hybrid DFT (HSE06) gives Ti on Al's site in AlSb in F-43m a distance from the Ti atom to its nearest neighbour, Sb (charge +1) of 2.69 Å, a displacement of the Ti atom from the lattice site (charge +1) of 0.10 Å, a distance from the Ti atom to its nearest neighbour, Sb (charge 0) of 2.72 Å, a displacement of the Ti atom from the lattice site (charge 0) of 0.12 Å, a distance from the Ti atom to its nearest neighbour, Sb (charge -1) of 2.74 Å and a displacement of the Ti atom from the lattice site (charge -1) of 0.04 Å.
hybrid DFT (HSE06) predicts that Ti on Ga's site in zinc-blende GaSb in F-43m has a distance from the Ti atom to its nearest neighbour, Sb (charge 0) of 2.70 Å, a displacement of the Ti atom from the lattice site (charge 0) of 0.15 Å, a distance from the Ti atom to its nearest neighbour, Sb (charge -1) of 2.70 Å and a displacement of the Ti atom from the lattice site (charge -1) of 0.06 Å.
DD-RSH-CAM predicts that Ti replacing In (Ti(In)) in zinc blende InSb in F4̄3m has a distance from the Ti atom to its nearest neighbour, Sb (charge 0) of 2.75 Å, a displacement of the Ti atom from the lattice site (charge 0) of 0.13 Å, a distance from the Ti atom to its nearest neighbour, Sb (charge -1) of 2.79 Å and a displacement of the Ti atom from the lattice site (charge -1) of 0.07 Å.